Simulation summary

When a vacancy on the Ag sublattice (V_Ag) in Ag2GaBS4 (space group #82) (2c (0, 0.5, 0.25)) is calculated with HSE06, the transition level ε(0/−) measured from the VBM is 0.14 eV and the transition level ε(0/−) measured down from the CBM is 2.68 eV.
We ran r2SCAN+U on ZnVO3 (space group #15) and found that its heat of formation is -2.15 eV/atom.
We ran r2SCAN+rVV10 with HSE06 band edges on interstitial H (H_i) in 1T-HfS2 (at the allowed chemical potentials that minimize its formation energy) and found that its ΔHf (EF = E_VBM + Eg/2) is 0.97 eV.
When interstitial H (H_i) in GaAl2P3 (space group #9) is calculated with HSE06, the transition level ε(+/−) measured from the VBM is 1.28 eV and the transition level ε(+/−) measured down from the CBM is 1.01 eV.